Simulation summary

RPBE ΔSCF on r2SCAN+rVV10 geometries predicts that a surface Ni atom (bonded to 4 Si, and to Cl of the adsorbate; 0.1 Å above the adsorbate-free surface's top heavy atom; one of 2 alike) beside reacted MoCl5 (split into Cl4Mo (on Ni and Si) and Cl (on Si)) on clean NiSi(010) (Pnma setting, b the shortest axis) (surface concentration Γ = 0.89 nm⁻²) (remark: its lab check passed, but had no case like this; the thin slab distorts; the surface is metastable, as it has a lower form; other products may be lower) has a ΔEB(Ni 2p3/2) relative to the substrate line of -0.92 eV.